DFT results

Compound, Space group, Case, Method, Remark, Result, measured
Co4Mn2WMoP4, "Pm, no. 6", -, PBEsol, -, ΔEf -0.65 eV per atom, -
ZrCaS3(010) surface, "Pnma, no. 62", 7.4 Å thick film, PBEsol, -, mean nearest-neighbor separation 2.518 Å; distance between the top and bottom atomic planes of the slab 6.091 Å; minimum nearest-neighbour distance 2.423 Å, -
Al10Sb5PAs4, P1, "neutral P-on-As antisite (site 4 of 4), 40-atom cell, from the pure elements", r²SCAN+rVV10, doubtful: it includes the strain energy of another functional's geometry, ΔEf -0.08 eV, -
w-BN, P63mc, "(11-20) surface, 11.5 Å film", PBEsol, -, CBM depth below vacuum 2.82 eV, "BN (cubic, F-43m): electron affinity = -0.3 eV"
lithium-intercalated graphite (LiC6), -, "substitutional B impurity at the C site, 5.56% B doping", PBEsol, -, electronic density of states near the Fermi level (within about 0.4 eV) 0.148 states/eV per atom, -
diamond cubic Si, Fd-3m, -, WC, -, polycrystalline longitudinal sound velocity 8.630 km s⁻¹; polycrystalline shear wave velocity 5.110 km s⁻¹; θD from the mean sound velocity 616.8 K, "longitudinal speed of sound = 8.47 km/s, transverse speed of sound = 5.84 km/s (approximate, anisotropic), Debye temperature = 645 K (diamond, 300 K)"
Mg3Zn3Al4N8, C2, -, WC, doubtful: it includes the strain energy of another functional's geometry, "E_mix (ref. Mg3Al2N4 and Zn3Al2N4, both C2/c) 14.27 meV/atom", -
Al5Mo, "R-3c, no. 167", "substitutional Ga impurity at the Al site (next to 9 Al and 3 Mo), 10% Ga doping", LAK, -, electronic density of states near the Fermi level (within about 0.4 eV) 0.232 states/eV per atom, -
Sn3GeO8, "P2/m, no. 10", "neutral O-site vacancy (site 1 of 4), 24-atom simulation cell, with respect to the elemental phases", PBE, -, ΔEf 3.49 eV, -
vacancy-ordered double perovskite PtK2Br6, "Fm-3m, no. 225", "substitutional Te impurity at the Br site, 1 of 24 replaced", PBE, -, calculated ε(lowest unoccupied) − ε(highest occupied) 0.000 eV, -
Nb4CN2, I4/mmm, "(100) surface, 6.6 Å film", PBE, -, E_vac − EF 3.44 eV, -
Na2BrF(110) surface, "P4/mmm, no. 123", 14.0 Å thick film, HSE06@PBE, -, CBM depth below vacuum 1.81 eV, -
Cd3Se2S, Cmc21, "(010) surface, 3.7 Å film", r2SCAN, -, mean nearest-neighbor separation 2.510 Å; distance between the top and bottom atomic planes of the slab 2.010 Å; minimum nearest-neighbour distance 2.466 Å, -
ReMoNbS6, "Cm, no. 8", "sheet, 1L nanosheet", r²SCAN+D3(BJ)-ATM, doubtful, effective mass of electrons 0.76 m_e, -
NbHfC2, "R-3m, no. 166", -, PBEsol, -, electronic density of states near the Fermi level (within about 0.2 eV) 0.309 states/eV per atom; average vF 6.490 10⁵ m/s, -
GaInAl2O6, "P-3m1, no. 164", "substitutional Cl impurity at the O site (next to 1 Al and 3 Ga), 16.7% Cl doping", WC, "doubtful: the moment doesn't fit the electron count, so bands are partly filled on this k-mesh", total spin moment per cell 0.518 μ_B; largest local magnetic moment (spin contribution) 0.112 μ_B, -
ZrHfSc4O10, "Amm2, no. 38", -, PBE, -, effective mass of electrons 2.28 m_e, -
MnP-type NiSi(100) surface, "Pnma, no. 62", 5.1 Å thick film, AM05, -, calculated band-gap energy 0.00 eV, "bulk NiSi (Pnma): band gap = 0 eV (metallic, no gap)"
In4O3Te3, Cm, "(010) surface, 4.2 Å film", PBEsol, -, calculated band-gap energy 1.47 eV, -
Heusler SnCo2Ti(110) surface, -, 4.2 Å thick film, r2SCAN, doubtful: it includes the strain energy of another functional's geometry, surface energy per unit area 1.91 J/m2, -
D03 Fe3Si(110) surface, -, 7.9 Å thick film, PBE, -, surface energy per unit area 2.21 J/m2, -
Mg2SnSiN4, I-4, "neutral Mg vacancy (site 1 of 2), 32-atom cell", PBE0, -, calculated widest DOS gap near the Fermi level EF 1.394 eV; calculated ε(lowest unoccupied) − ε(highest occupied) 1.171 eV; total spin moment per cell 2 μ_B; largest local magnetic moment (spin contribution) 0.352 μ_B, -
AuCoSi2, "Pmn2_1, no. 31", -, SevenNet-0 (machine-learned potential), doubtful: it relaxed to a cell whose proportions differ from the given one's by over 8%, ΔEf -0.16 eV per atom, -
SnGe3O8, "Cmmm, no. 65", -, r²SCANh, -, calculated widest DOS gap near the Fermi level EF 2.799 eV; calculated ε(lowest unoccupied) − ε(highest occupied) 2.799 eV, -
Al3S4, "Fd-3m, no. 227", "neutral S-site vacancy, Al-rich limit, 56-atom supercell", PBEsol, doubtful, ΔEf 0.58 eV, -
wurtzite MgTe(11-20) surface, "P6_3mc, no. 186", 6.8 Å thick film, PBEsol, -, mean nearest-neighbor separation 2.739 Å; distance between the top and bottom atomic planes of the slab 4.907 Å; minimum nearest-neighbour distance 2.717 Å, -
argutite (GeO2), -, -, PBE, -, calculated band-gap energy 0.92 eV, band gap = 4.68 eV (rutile)
Si5GeSn4, R3m, "P substituting for Si (site 4 of 5), 20% P", PBEsol, doubtful, electronic density of states near the Fermi level (within about 0.4 eV) 0.202 states/eV per atom, -
Cd6SSe5, "P3m1, no. 156", "neutral S-on-Se antisite (site 4 of 5), supercell size: 36 atoms", HSE06@PBE, -, calculated widest DOS gap near the Fermi level EF 1.355 eV; calculated ε(lowest unoccupied) − ε(highest occupied) 1.355 eV, -
LiSbTe2, "P-42_1m, no. 113", -, r2SCAN, doubtful: it includes the strain energy of another functional's geometry, ΔEf -0.46 eV per atom, -
AlLaO3, "I4/mcm, no. 140", "neutral La-on-Al antisite, 40-atom simulation cell, with respect to the elemental phases", PBE, -, ΔEf 5.07 eV, -
orthorhombic CrYO3(100) surface, -, 11.0 Å thick film, PBEsol, not the ground state, CBM depth below vacuum 3.53 eV, -